Calculated properties

[DFT-r2SCAN] Ga2O3 in the amorphous state, O atom (bonded to 3 Ga; 3.65 Å from the defect) at an O vacancy (charge 0; the missing O was bonded to 3 Ga; nearest metals Ga at 1.7 Å, Ga at 1.7 Å, Ga at 2.1 Å, Ga at 3.1 Å and Ga at 3.2 Å) (remark: such values missed their lab check; a learned potential made the glass): electric quadrupole coupling constant C_Q of the O-17 nucleus = 4.77 MHz, asymmetry parameter η of the electric field gradient tensor = 0.47
[HSE06 on r2SCAN geometries] amorphous Ga-Zn oxide (Ga:Zn = 5:1), O atom (bonded to 3 Ga; 2.19 Å from the defect) at an O vacancy (charge +2; the missing O was bonded to 3 Ga; nearest metals Ga at 2.0 Å, Ga at 2.2 Å, Ga at 2.2 Å, Ga at 3.1 Å and Ga at 3.6 Å) (remark: such values missed their lab check; a learned potential made the glass): electric quadrupole coupling constant C_Q of the O-17 nucleus = 6.60 MHz
[HSE06 on r2SCAN geometries] amorphous In-Ga-O with In:Ga = 1:1, O atom (bonded to 3 In and 1 Ga; 3.58 Å from the defect) at interstitial H (charge +1; as a hydroxyl; nearest metals Ga at 2.4 Å, Ga at 2.5 Å, Ga at 2.5 Å, Ga at 2.6 Å and In at 3.2 Å) (remark: such values missed their lab check; a learned potential made the glass): electric quadrupole coupling constant C_Q of the O-17 nucleus = 4.52 MHz
[LAK on r2SCAN geometries] amorphous In-Ga-O with In:Ga = 2:1, O atom (bonded to 1 In and 2 Ga; 3.31 Å from the defect) at an O vacancy holding two H (charge 0; as two H on metals; the missing O was bonded to 1 In and 2 Ga; nearest metals Ga at 1.9 Å, Ga at 2.0 Å, In at 2.5 Å, In at 3.1 Å and In at 3.3 Å) (remark: such values missed their lab check; a learned potential made the glass): electric quadrupole coupling constant C_Q of the O-17 nucleus = 5.17 MHz
[HSE06 on r2SCAN geometries] amorphous In-Ga-O with In:Ga = 1:5, O atom (neighbours Ga at 1.82 Å (which has 4 O), Ga at 1.89 Å (4 O), Ga at 2.12 Å (5 O); 2.59 Å from the defect) at an O vacancy (charge 0; the missing O was bonded to 3 Ga; nearest metals Ga at 1.4 Å, Ga at 1.7 Å, Ga at 2.1 Å, Ga at 3.1 Å and Ga at 3.6 Å) (remark: such values missed their lab check; a learned potential made the glass): electric quadrupole coupling constant C_Q of the O-17 nucleus = 5.52 MHz, asymmetry parameter η of the electric field gradient tensor = 0.66
[r2SCAN with semicore states] amorphous In-Zn-O with In:Zn = 2:1, O atom (bonded to 2 In and 1 Zn at 1.98 to 2.24 Å), sample 3, generated by quenching, no defect introduced (remark: such values missed their lab check; a learned potential made the glass): electric quadrupole coupling constant C_Q of the O-17 nucleus = 2.92 MHz
[LAK on r2SCAN geometries] amorphous In-Ga-Zn oxide (In:Ga:Zn = 4:1:1), O atom (bonded to 2 In, 1 Ga and 1 Zn; 2.77 Å from the defect) at an O vacancy with one H 4.2 Å away (charge -1; as H on metal; the missing O was bonded to 1 In and 2 Ga; the metals nearest to the vacant site are Zn at 1.7 Å, In at 1.8 Å, In at 2.3 Å, In at 2.4 Å and Ga at 3.5 Å) (remark: such values missed their lab check; a learned potential made the glass; metals trap two of the electrons, and in HSE06 such forms are almost never as stable as charge +1): electric quadrupole coupling constant C_Q of the O-17 nucleus = 3.03 MHz
[LAK on r2SCAN geometries] amorphous In-Zn-O with In:Zn = 1:1, O atom (bonded to 2 In and 2 Zn; 2.92 Å from the defect) at interstitial H (charge +1; as a hydroxyl; nearest metals Zn at 2.5 Å, Zn at 2.6 Å, Zn at 2.6 Å, In at 2.6 Å and In at 2.8 Å) (remark: such values missed their lab check; a learned potential made the glass): electric quadrupole coupling constant C_Q of the O-17 nucleus = -1.91 MHz
[DFT-r2SCAN] amorphous In-Ga oxide (In:Ga = 1:2), O atom (bonded to 3 Ga; 3.98 Å from the defect) at interstitial H (charge -1; as a hydroxyl; nearest metals Ga at 2.5 Å, Ga at 2.5 Å, Ga at 2.5 Å, Ga at 2.6 Å and In at 2.8 Å) (remark: such values missed their lab check; a learned potential made the glass; metals trap two of the electrons, and in HSE06 such forms are almost never as stable as charge +1; includes a lasting rearrangement of the glass): electric quadrupole coupling constant C_Q of the O-17 nucleus = 4.81 MHz, asymmetry parameter η of the electric field gradient tensor = 0.64
[DFT-r2SCAN] amorphous In-Zn oxide (In:Zn = 1:2), O atom (bonded to 1 In and 3 Zn; 2.96 Å from the defect) at an O vacancy with one H 2.6 Å away (charge -1; as H on metal; the missing O was bonded to 2 In and 1 Zn; the metals nearest to the vacant site are Zn at 1.7 Å, In at 1.7 Å, In at 1.9 Å, In at 3.2 Å and Zn at 3.7 Å) (remark: such values missed their lab check; a learned potential made the glass; metals trap two of the electrons, and in HSE06 such forms are almost never as stable as charge +1): electric quadrupole coupling constant C_Q of the O-17 nucleus = -2.70 MHz, asymmetry parameter η of the electric field gradient tensor = 0.52
[r2SCAN with semicore states] a-In–Ga–Zn–O with cation ratio In:Ga:Zn = 1:2:1, O atom (bonded to 2 In and 2 Ga at 2.01 to 2.34 Å), sample 7, generated by quenching, no defect introduced (remark: such values missed their lab check; a learned potential made the glass; the sign means little, as η is near 1): electric quadrupole coupling constant C_Q of the O-17 nucleus = -1.73 MHz
[LAK on r2SCAN geometries] amorphous In-Zn-O with In:Zn = 1:5, O atom (bonded to 1 In and 3 Zn; 2.40 Å from the defect) at an O vacancy (charge +2; the missing O was bonded to 1 In and 2 Zn; nearest metals In at 2.1 Å, Zn at 2.3 Å, Zn at 2.4 Å, Zn at 3.1 Å and Zn at 3.1 Å) (remark: such values missed their lab check; a learned potential made the glass): electric quadrupole coupling constant C_Q of the O-17 nucleus = -2.85 MHz
[LAK on r2SCAN geometries] amorphous In-Ga-Zn oxide (In:Ga:Zn = 3:2:1), O atom (bonded to 2 In and 1 Ga at 1.90 to 2.16 Å), defect-free, quenched sample 4 (remark: such values missed their lab check; a learned potential made the glass): electric quadrupole coupling constant C_Q of the O-17 nucleus = 3.62 MHz
[DFT-r2SCAN] a-In–Ga–Zn–O with cation ratio In:Ga:Zn = 1:4:1, O atom (bonded to 2 Ga and 1 Zn; 2.85 Å from the defect) at an O vacancy (charge +2; the missing O was bonded to 2 Ga and 1 Zn; nearest metals Ga at 2.0 Å, Ga at 2.3 Å, Ga at 2.6 Å, Zn at 2.7 Å and In at 3.4 Å) (remark: such values missed their lab check; a learned potential made the glass; includes a lasting rearrangement of the glass): electric quadrupole coupling constant C_Q of the O-17 nucleus = 5.28 MHz, asymmetry parameter η of the electric field gradient tensor = 0.09
[HSE06 on r2SCAN geometries] a-In–Ga–Zn–O with cation ratio In:Ga:Zn = 2:3:1, O atom (bonded to 1 In, 1 Ga and 1 Zn; 3.79 Å from the defect) at an O vacancy with one H 3.4 Å away (charge -1; as H on metal; the missing O was bonded to 2 In, 1 Ga and 1 Zn; the metals nearest to the vacant site are In at 1.5 Å, In at 1.8 Å, In at 2.6 Å, In at 2.8 Å and Ga at 3.4 Å) (remark: such values missed their lab check; a learned potential made the glass; metals trap two of the electrons, and in HSE06 such forms are almost never as stable as charge +1): electric quadrupole coupling constant C_Q of the O-17 nucleus = -5.07 MHz
[LAK on r2SCAN geometries] a-In–Ga–Zn–O with cation ratio In:Ga:Zn = 2:1:2, O atom (bonded to 1 In, 1 Ga and 1 Zn at 1.84 to 2.14 Å), sample 7, generated by quenching, no defect introduced (remark: such values missed their lab check; a learned potential made the glass): electric quadrupole coupling constant C_Q of the O-17 nucleus = 3.95 MHz